{"formula": "tantalum ruthenium vanadium nitride (Ta3RuVN5)", "sg": "P3m1", "xc": "r2SCAN+SOC", "density of states within about 0.2 eV of the Fermi level [states/eV per atom]": 0.400}
{"formula": "NbFe2Ni intermetallic", "sg": "P4/mmm", "case": "external pressure of 2.5 GPa", "xc": "PBEsol+SOC", "density of states within about 0.2 eV of the Fermi level [states/eV per atom]": 0.761, "largest spin moment on one atom [μB]": 1.569, "largest orbital moment on one atom, in size [μB]": 0.049}
{"formula": "SrSiAs2", "sg": "I-42d", "xc": "hybrid DFT (HSE06)", "calculated band gap [eV]": 1.45}
{"formula": "niobium nitride (Nb4N5)", "sg": "I4/m", "case": "under uniaxial strain of +1.5% in the [100] direction, other dimensions fixed", "xc": "DFT (PBEsol)", "lowest optical phonon at the zone centre (negative if imaginary) [cm⁻¹]": 126.1}
{"formula": "barium nickel sulfide (BaNiS3)", "sg": "P63/mmc", "xc": "DFT (r2SCAN)", "formation energy [eV per atom]": -1.14}
{"formula": "SiSn", "sg": "Amm2", "xc": "DFT (PBEsol)", "remark": "without LO-TO splitting", "highest zone-center phonon frequency [cm⁻¹]": 384}
{"formula": "Ag2Cu intermetallic", "sg": "I4/mmm", "xc": "DFT (r2SCAN)", "volume [Å³ per atom]": 15.4}
{"formula": "Hf3Sc2Zn intermetallic", "sg": "P4/mmm", "xc": "PET-OMat-S (machine-learned potential)", "elastic constant C44 [GPa]": 53.07, "Poisson's ratio (Hill average)": 0.301, "longitudinal speed of sound in a polycrystal [km/s]": 3.833, "transverse speed of sound in a polycrystal [km/s]": 2.046, "elastic Debye temperature [K]": 244.7}
{"formula": "Ti2CO", "sg": "R3m", "xc": "HSE12", "remark": "without LO-TO splitting", "highest zone-center phonon frequency [cm⁻¹]": 731}
{"formula": "AlGa3P2Sb2", "sg": "P3m1", "xc": "DFT (LDA)", "density of states within about 0.2 eV of the Fermi level [states/eV per atom]": 0.053}
{"formula": "TiPtAl5 intermetallic", "sg": "P4/mmm", "xc": "hybrid DFT (HSE06)", "volume [Å³ per atom]": 16.3}
{"formula": "RbNa5P2", "sg": "P3m1", "xc": "hybrid DFT (HSE06)", "formation energy [eV per atom]": -0.32}